Simulation summary

Within r²SCAN, an interstitially incorporated O₂ molecule in amorphous-phase InGaZnO₄ (mean over sites beside voids) (remark: a learned potential made the glass; not checked against measurements, and a related check on crystals missed) is found to have a transition level below conduction band (0/-2) of 0.40 eV, a transition level below conduction band (0/-1) of 0.55 eV and a transition level below conduction band (-1/-2) of 0.24 eV.